Simulation summary

[PBEsol] wurtzite GaN alloyed with Sr and Si at 25% and 25% of the cation sites, respectively, stress-free, Ga24Sr12Si12N48 SQS supercell, one configuration, monodomain (remark: not checked against measurements): elastic constant C11 = 205 GPa, elastic constant C12 = 102 GPa, elastic constant C13 = 81 GPa, elastic constant C33 = 241 GPa, elastic constant C44 = 63 GPa
[harmonic transition-state theory on rev-vdW-DF2] step MoI* → Mo* + I* on the Si-terminated Mo3Si(110) surface with a Si precoverage of 11.8 nm⁻², cell cross-section 1.35 nm^2 (remark: this method missed its lab check on clean surfaces' barriers; the surface itself rearranges; the barrier may be too high, as the path starts above the reactants' lowest state): log10 of the forward rate constant in s⁻¹ at 200 °C = 5.5, log10 of the forward rate constant in s⁻¹ at 300 °C = 6.7, log10 of the forward rate constant in s⁻¹ at 400 °C = 7.5, log10 of the reverse rate coefficient in s⁻¹ per surface site at 300 °C, for unit coverages of the reacting species = 9.6